compound & case & theory & remark & thermodynamic threshold (T = 0 K) [eV] \\
\hline
the gas-phase dissociative electron attachment e⁻ + CCl2I2 → CCl2I⁻ + I & - & r2SCAN-D4//ωB97X-D3(BJ) & not checked against measurements & -0.73 \\
electron-impact ion-pair formation from gas-phase AlFCl₂ giving AlCl₂⁺ and F⁻ & - & B2GP-PLYP-D3(BJ)//ωB97X-D3(BJ) & not checked against measurements & 11.01 \\
reaction Pt(C$_2$H$_4$)(CO)$_2$(g) + e⁻ → Pt(C$_2$H$_4$)(CO)(g) + CO⁺(g) + 2e⁻ & - & PBE0-D3(BJ)//ωB97X-D3(BJ) & not checked against measurements & 15.51 \\
reaction ZrH$_3$(g) + e⁻ → ZrH$_2$⁺(g) + H⁻(g) + e⁻ & - & PBE0-D3(BJ)//ωB97X-D3(BJ) & not checked against measurements & 9.39 \\
dissociative ionization of gas-phase SbClBr by electron impact to give SbCl⁺ + Br + 2e⁻ & - & r2SCAN-D4//ωB97X-D3(BJ) & not checked against measurements & 11.25 \\
gas-phase electron-impact dissociative ionization Ni(CO) + e⁻ → Ni⁺ + CO + 2e⁻ & - & PBE0-D3(BJ)//ωB97X-D3(BJ) & not checked against measurements & 9.22 \\
dissociative ionization of gas-phase AlH$_2$Br by electron impact to give AlH$_2$⁺ + Br + 2e⁻ & - & PBE0-D3(BJ)//ωB97X-D3(BJ) & not checked against measurements & 11.55 \\
gas-phase dissociative ionization e⁻ + Ir(PMe3) → Ir⁺ + PMe3 + 2 e⁻ & - & r2SCAN-D4//ωB97X-D3(BJ) & not checked against measurements; a ground state's spin is unsure & 11.79 \\
reaction SFBr(g) + e⁻ → SF⁺(g) + Br⁻(g) + e⁻ & - & ωB97M-V//ωB97X-D3(BJ) & not checked against measurements & 9.17 \\
gas-phase dissociative ionization e⁻ + Mo(PhEt) → Mo⁺ + PhEt + 2 e⁻ & PhEt: ethylbenzene & B2GP-PLYP-D3(BJ)//ωB97X-D3(BJ) & not checked against measurements & 8.60 \\
HfCl$_2$(NH$_3$)⁻ + Cl dissociation channel of electron attachment to an isolated HfCl$_3$(NH$_3$) molecule & - & r2SCAN-D4//ωB97X-D3(BJ) & not checked against measurements & 4.91 \\
the gas-phase dissociative electron attachment e⁻ + CF3CHF → CF3CH + F⁻ & parent molecule: 1,2,2,2-tetrafluoroethyl radical & B2GP-PLYP-D3(BJ)//ωB97X-D3(BJ) & not checked against measurements & 1.76 \\